| Compound | System | Method | Remark | Result |
|---|---|---|---|---|
| ZrCl4 on the bare (110) surface of rutile GeO2 | intact molecule, surface coverage 0.93 nm^-2 | RPBE-D3//r2SCAN+rVV10 | not checked against measurements; depends on the slab's thickness | energy of adsorption, negative when adsorption is favorable -1.64 eV |
| CH4 adsorbed on Si-terminated NbSi2(10-12) precovered with 3.9 Cl per nm² | 1.53 nm² cell | rev-vdW-DF2 | this method missed its lab check on clean surfaces | E_ad (negative = bound) -0.16 eV; change in adsorbate binding energy from the clean surface (positive = weakened, negative = strengthened) -0.02 eV |
| Si2H6 adsorbed on hydroxylated monoclinic HfO2(001), with 7.6 bridging OH per nm² | coverage 0.95 per nm², intact | RPBE-D3//r2SCAN+rVV10 | not checked against measurements | energy of adsorption, negative when adsorption is favorable -0.45 eV |
| I on NiSi2(111), Si-terminated and precovered with 15.6 Si adatoms/nm² | lateral cell area: 1.15 nm² | r2SCAN+rVV10//rev-vdW-DF2 | the same calculation in rev-vdW-DF2 missed its lab check on clean surfaces | E_ad (negative = bound) -2.48 eV; change in adsorbate binding energy from the clean surface (positive = weakened, negative = strengthened) 0.10 eV |
| MeOH adsorbed on GaN(0001), with H on three in four of the top Ga atoms | intact molecule, surface coverage 0.95 nm^-2 | rev-vdW-DF2//r2SCAN+rVV10 | not checked against measurements; the slab has an unscreened polarization field | energy of adsorption, negative when adsorption is favorable -1.30 eV |
| H2O on Rh(111) with 2.5 Me-amd nm⁻² preadsorbed | 1.57 nm² cell, Me-amd: N,N'-dimethylacetamidinate | RPBE//rev-vdW-DF2 | the same calculation in rev-vdW-DF2 missed its lab check on clean surfaces | E_ad (negative = bound) -0.20 eV |
| CH3OH on Ir(111) with 1.9 preadsorbed MeCp ligands per nm² | lateral cell area: 1.61 nm² | optB88-vdW//rev-vdW-DF2 | the same calculation in rev-vdW-DF2 missed its lab check on clean surfaces | E_ad (negative = bound) -0.62 eV |
| HBr adsorbed on Mo(321) with an Br precoverage of 6.3 nm⁻² | lateral cell area: 1.11 nm² | r2SCAN+rVV10//rev-vdW-DF2 | the same calculation in rev-vdW-DF2 missed its lab check on clean surfaces | E_ad (negative = bound) -0.25 eV |
| SiMe3Cl adsorbed on α-quartz SiO2(0001) with 9.7 F per nm² | coverage 0.70 per nm², intact | r2SCAN+rVV10 | not checked against measurements | energy of adsorption, negative when adsorption is favorable -0.33 eV |
| Pt(MeCp)Me3 adsorbed on bare GaAs(110) | coverage 0.74 per nm², intact | HSE06-D3//r2SCAN+rVV10 | the same calculation in r2SCAN+rVV10 missed its lab check; partly dissociated, with a bond stretched by over 18% | energy of adsorption, negative when adsorption is favorable -1.31 eV |
| CH3OH adsorbed on Ru(0001) precovered with 9.8 O per nm² | 1.02 nm² cell | rev-vdW-DF2 | this method missed its lab check on clean surfaces | E_ad (negative = bound) -1.18 eV; change in adsorbate binding energy from the clean surface (positive = weakened, negative = strengthened) -0.42 eV |
| RhCl3 adsorbed on Al/Rh-terminated RhAl(110) precovered with 4.9 C2H5 per nm² | 1.01 nm² cell | r2SCAN+rVV10//rev-vdW-DF2 | the same calculation in rev-vdW-DF2 missed its lab check on clean surfaces | E_ad (negative = bound) -3.57 eV |
| MoO2Cl2 adsorbed on InP(100)-(2×2), ending in P dimers with one H each | coverage 0.72 per nm², intact | HSE06-D3//r2SCAN+rVV10 | not checked against measurements | energy of adsorption, negative when adsorption is favorable -1.43 eV |
| CF2 on the fully Ge–H terminated Ge(110) surface | intact molecule, surface coverage 0.74 nm^-2 | ωB97M-V//r2SCAN+rVV10 | not checked against measurements; at best metastable, as a reacted form is lower in r2SCAN+rVV10 | energy of adsorption, negative when adsorption is favorable 0.43 eV |
| SiH3N(CH3)2 adsorbed on silicon-terminated Mo3Si(110) after deposition of 8.9 at./nm² of silicon | lateral cell area: 1.35 nm² | optB88-vdW//rev-vdW-DF2 | the same calculation in rev-vdW-DF2 missed its lab check on clean surfaces | E_ad (negative = bound) -0.93 eV |
| PtF6 on Si-terminated PtSi(011) (cell axes b < a < c) pre-covered with 17.7 Pt/nm² | lateral cell area: 1.58 nm² | r2SCAN+rVV10//rev-vdW-DF2 | the same calculation in rev-vdW-DF2 missed its lab check on clean surfaces | E_ad (negative = bound) -4.44 eV |